Simulation summary

According to HSE06, an N vacancy near the interface of SiO2 on Si3N4 (distance to interface 2 = 2.4 Å, in a-Si3N4, Si coordination number 3) (remark: one site in one model; this method missed its lab check) has a vertical CTL (+1 → 0) referenced to the VBM of a-Si3N4 of 3.97 eV, a Franck-Condon shift in the final state of the +1 → 0 charge transition of 1.65 eV, a vertical CTL (0 → +1) referenced to the VBM of a-Si3N4 of 0.97 eV, a Franck-Condon shift in the final state of the 0 → +1 charge transition of 1.34 eV and a mass-weighted displacement ΔQ between charge states +1 and 0 of 5.7 amu^½ Å.